Computed values

compound & space group & case & functional & remark & A_iso(⁴⁷Ti) [MHz] \\
\hline
rutile titania & No. 136 & Ga_Ti–H_i pair, charge -1, spin 1/2, about C1 symmetry, nucleus: Ti with 6 O at 1.86 to 2.05 Å, 2.88 Å from the atom with the most spin & PBEsol on HSE06 geometries & hardly checked against measurements for such a metal; much of the isotropic part may be the PAW potential's error; the orbital term is left out, and may be large & 3.11 \\